DB_As (back bonds to 2 Ga + 1 Al) near the Al₂O₃/GaAs interface on the As-terminated (001) face of GaAs, 1.0 Å into the GaAs from interface 2, the lower As-terminated (001) face of GaAs against Al2O3, total charge 0, reaction: As-H + H′2 → As-H′ + HH′ by r²SCAN (remark: one path at one site in one model; not checked against measurements) -> forward activation energy 1.53 eV, ETS − EFS 1.71 eV, ΔE_rxn -0.18 eV
reaction HfCp2N* + H* → HfCpN* + CpH* on Hf/N-terminated HfN(100) by harmonic transition-state theory on r2SCAN+rVV10//rev-vdW-DF2 (remark: the same calculation in rev-vdW-DF2 missed its lab check on barriers; an adsorbate's ring lies on the surface, and has nearly left its metal; the saddle is only one stage's, and another may be higher; the barrier may be far too high, as the path may not begin at the reactant's lowest pose; DFT didn't follow the whole path) -> common logarithm of the rate constant of the forward reaction in s⁻¹ per site, at 200 °C and unit coverages -14.8, common logarithm of the rate constant of the forward reaction in s⁻¹ per site, at 300 °C and unit coverages -9.9, common logarithm of the rate constant of the forward reaction in s⁻¹ per site, at 400 °C and unit coverages -6.4